First-principles data

With r²SCAN, we obtain for cubic LaYInAl [F-43m, No. 216] (remark: metallic, and in good metals electrons carry most of the heat) a bulk over shear modulus of 1.97, a longitudinal sound speed of 4.12 km/s, a transverse sound speed of 2.27 km/s, a mean sound speed of 2.53 km/s, a Debye temperature of 250 K and a minimum lattice thermal conductivity of 0.53 W/(m K).